First-principles data

PBE0-D3(BJ)//ωB97X-D3(BJ) gives the gas-phase ion-pair process e⁻ + AlH(NH<sub>2</sub>)<sub>2</sub> → AlH(NH<sub>2</sub>)⁺ + NH<sub>2</sub>⁻ + e⁻ (remark: not checked against measurements) a 0 K thermochemical limit for the reaction of 10.80 eV.

r2SCAN molecular dynamics gives the recoil ejection of F from the surface of chlorine-terminated silicon (100)-(2×1) with singly capped dimer atoms and 1.7 × 10¹⁴ cm⁻² of fluorine in place of chlorine (6.889 eV F recoil perpendicular to and away from the surface, site 0.44 Å below the outermost atom, 1 F–Si surface bond, cell area 1.18 nm², 0 K, one run) an attractive force drawing F back to the surface after 6.74 fs of 4.05 eV/Å, an attractive force drawing F back to the surface after 14.89 fs of 3.12 eV/Å, an attractive force drawing F back to the surface after 25.29 fs of 1.97 eV/Å, an attractive force drawing F back to the surface after 36.22 fs of 1.16 eV/Å, an attractive force drawing F back to the surface after 52.19 fs of 0.46 eV/Å and an attractive force drawing F back to the surface after 70.47 fs of 0.21 eV/Å.

rev-vdW-DF2 predicts that atomic N adsorbed on Mo(111) has a shortest N–Mo bond length between adsorbate and surface of 2.03 Å.

LAK on r2SCAN geometries predicts that an In atom (bonded to 5 O at 2.11 to 2.24 Å) in amorphous InZnO_x (In/Zn = 1/1) (pristine, quenched model 4) (remark: such values missed their lab check, which had only other elements; a learned potential made the glass) has a nuclear quadrupole interaction constant C_Q(¹¹⁵In) of 175 MHz.

harmonic transition-state theory on optB88-vdW//rev-vdW-DF2 predicts that CHCCHO* → CHCCH* + O* on Cu(111) (remark: the same calculation in rev-vdW-DF2 missed its lab check on barriers) has a log10 of the rate constant of the forward reaction in s⁻¹ at 200 °C of -4.2, a log10 of the rate constant of the forward reaction in s⁻¹ at 300 °C of -1.2, a log10 of the rate constant of the forward reaction in s⁻¹ at 400 °C of 1.0, a log10 of the reverse rate coefficient in s⁻¹ per surface site at 300 °C, for unit coverages of the reacting species of 5.2 and a log10 of the reaction probability per incident gas molecule at 300 °C of -5.2.

HSE06 on r2SCAN+rVV10 geometries gives perovskite-type BaTiO<sub>3</sub> ((111)-oriented film under +2% biaxial strain, space group Cm) (remark: not checked against measurements) a calculated energy gap of 4.05 eV.

ωB97M-V/C-PCM//B3LYP-D4 gives the cleavage of the Si–O bond by aqueous H<sub>2</sub>PO<sub>4</sub>⁻ in the Si(OSiH<sub>3</sub>)F<sub>2</sub>-OSiH<sub>3</sub> cluster model of SiO<sub>2</sub> (3 extra explicit H2O, [etchant] = 1 M, associative pathway) (remark: this method missed its lab check) a reactant-complex free energy at 25 °C, referenced to the free reactants of 19.7 kJ mol⁻¹, a Gibbs energy change from the separated reactants to the first intermediate (adduct) at 25 °C of -3.0 kJ mol⁻¹, a G<sub>rel</sub>(TS2) at 25 °C (Si–O bond making, isolated reactants = 0) of 25.9 kJ mol⁻¹, a ΔG of the second intermediate vs. separated reactants (adduct, 25 °C) of 9.7 kJ mol⁻¹, a Gibbs energy ΔG at 25 °C of the third intermediate (an adduct) referenced to infinitely separated reactants of 38.6 kJ mol⁻¹ and a Gibbs free energy of the fourth intermediate (adduct) relative to the separated reactants at 25 °C of 27.7 kJ mol⁻¹.

r2SCAN+rVV10 gives one HF molecule in amorphous Si<sub>36</sub>O<sub>75</sub>H<sub>6</sub> cell representing SiO<sub>2</sub> with one OH per six silicon atoms (TS geometry at one supercell's bottleneck, ringed by 11 Si and 11 O atoms and centred 1.67 Å from the nearest atom of the empty host, with a closest H–O contact of 1.47 Å) (remark: the glass is a bond-switching model) a q<sub>Bader</sub>(molecule) of -0.05 e, a bond length r of the molecule of 0.998 Å, a Δr<sub>max</sub> of the host atoms of 0.77 Å and a deformation energy of the glass of 0.65 eV.